First-principles data

| Formula | System | Theory | Remark | Result |
|---|---|---|---|---|
| hydroxylated (010) face of beta-Ga2O3 bearing 5.8 terminal and 5.8 bridging OH groups per square nanometer | C atom (in CHO2; bonded to H and 2 O) of reacted HCOOH (split into CHO2 (on Ga) and H (on O)), coverage 0.73 per nm² | r2SCAN+rVV10 | other products may be lower | bond length C-H 1.10 Å; shortest bond length C-O 1.24 Å; longest bond length C-O 1.28 Å; height above the adsorbate-free surface's top heavy atom 0.5 Å |
| clean m-ZrO2(-111) | C atom (in C9H21O3Ti; bonded to H, O and 2 C; one of 3 alike) of reacted Ti(OiPr)4 (split into C9H21O3Ti (on O and Zr) and C3H7O (on Zr)), coverage 0.56 per nm² | r2SCAN+rVV10 | other products may be lower | bond length C-H 1.09 Å; bond length C-O 1.46 Å; bond length C-C 1.52 Å; height above the adsorbate-free surface's top heavy atom 2.1 Å |
| bare (11-20) face of 4H-SiC | C atom (bonded to 2 H, O and C) of intact adsorbed EtOH, coverage 0.93 per nm² | r2SCAN+rVV10 | at best metastable, as a reacted form is lower | bond length C-H 1.09 Å; bond length C-O 1.47 Å; bond length C-C 1.50 Å; height above the adsorbate-free surface's top heavy atom 2.4 Å |
| pristine molybdenum (110) substrate | C atom (bonded to H and 2 C, and to 2 Mo of the surface) of intact adsorbed 2,2,6,6-tetramethyl-3,5-heptanedione (enol), coverage 0.65 per nm² | r2SCAN+rVV10 | - | bond length C-H 1.08 Å; shortest bond length C-C 1.46 Å; longest bond length C-C 1.47 Å; shortest bond length C-Mo (to the surface) 2.44 Å; longest bond length C-Mo (to the surface) 2.48 Å; height above the adsorbate-free surface's top heavy atom 2.2 Å |